{"compound": "amorphous 1:4:1 indium-gallium-zinc oxide", "system": "O atom (bonded to 1 In, 2 Ga and 1 Zn at 1.89 to 2.26 Å), melt-quench model no. 4, without defects", "method": "r²SCAN", "remark": "such values missed their lab check; a learned potential made the glass", "oxygen-17 quadrupolar coupling C_Q [MHz]": 2.69, "quadrupolar asymmetry parameter ηQ": 0.55}